| Formula | Symmetry | System | Theory | Remark | Result |
|---|---|---|---|---|---|
| AgF₆Na | R3̄m | P = 1.5 GPa | DSH | - | calculated band gap 5.19 eV |
| AlBaCu₂ | R3̄m | +2.25% [0001] uniaxial strain, lateral dimensions fixed | optB86b-vdW | - | density of states within about 0.2 eV of the Fermi level 0.519 states/eV per atom; mean Fermi velocity 5.737 10⁵ m/s |
| Cd₆Se₇Zn | R3m | - | GGA-PBEsol | - | bulk modulus 53 GPa |
| Mn₄RuTa | F4̄3m | (111) plane strained biaxially by +1% | GGA-PBEsol | - | volume 12.1 Å³ per atom |
| At₃Ca₅P₃Sr | Cm | - | GGA-PBEsol | - | volume 30.5 Å³ per atom |
| In₄NSb₃ | Pmm2 | - | GGA-PBEsol | - | lowest optical phonon at the zone centre (negative if imaginary) 32.20 cm⁻¹ |
| AlGa₃PSb₃ | R3m | - | PET-OMat-S (machine-learned potential) | - | volume 27.6 Å³ per atom |
| Ti2TaVC2 | Cm | - | GGA-PBEsol | - | lattice constant a 9.603 Å; lattice constant b 3.035 Å; lattice constant c 5.246 Å; density 7.762 g/cm³; mean distance to the nearest neighbour 2.064 Å; β of the conventional cell 100.3 ° |
| MnGaO3 | P63/mmc | - | r²SCAN | - | lowest optical phonon at the zone centre (negative if imaginary) 46.86 cm⁻¹ |
| fluorite-type PtSn₂ | - | - | r²SCAN | - | formation energy -0.44 eV per atom |
| N₂OTi₂ | I4/mmm | - | GGA-PBEsol | doubtful | mean electron effective mass 0.23 electron masses |
| Co₄NiPdSc₆ | I4/mmm | - | r²SCAN+rVV10 | - | density of states within about 0.4 eV of the Fermi level 0.391 states/eV per atom; spin polarisation near the Fermi level 33.69 %; largest spin moment on one atom 1.205 μB; energy of mixing from Sc3Co2Pd and Sc3Co2Ni in the P4/mmm structure 6.298 meV/atom |
| O₆ScTaZr | P4₂nm | - | B1WC | - | calculated band gap 4.74 eV |
| Hg₃STe₂ | Imm2 | - | GGA-PBEsol | - | formation energy -0.15 eV per atom |
| NbVF6 | I4/mmm | -0.5% uniaxial strain along [110] | CHGNet 0.3.0 (machine-learned potential) | - | volume 17.0 Å³ per atom |
| Cl₆CsSnY | P312 | - | GGA-PBEsol | - | volume 36.7 Å³ per atom |
| O₄Pb₃ | P2₁/c | - | DFT-LDA | - | lowest optical phonon at the zone centre (negative if imaginary) 51.50 cm⁻¹ |
| S₂Se₄Zr₃ | R3 | uniaxial strain ε = -2% along [0001] | rVV10 | - | lowest optical phonon at the zone centre (negative if imaginary) 61.25 cm⁻¹ |
| Li₂NaP | R3m | - | GGA-PBEsol | - | formation energy -0.52 eV per atom |
| Cu₄LiRh | F4̄3m | - | r²SCAN | - | formation energy 0.03 eV per atom |
| InRh₂Zn | Fm3̄m | in the FeRh₂In lattice | HSE | - | lowest optical phonon at the zone centre (negative if imaginary) 175.1 cm⁻¹ |
| Li₂PSbZn₂ | R3m | - | GGA-PBEsol | - | formation energy -0.40 eV per atom |
| HgPbSeTe | Cm | - | r²SCAN | - | mean electron effective mass 0.51 electron masses |
| Ba₂O₆PdZr | Fm3̄m | - | r²SCAN | - | Poisson's ratio (Hill average) 0.253; longitudinal speed of sound in a polycrystal 6.561 km/s; transverse speed of sound in a polycrystal 3.774 km/s; elastic Debye temperature 520.8 K |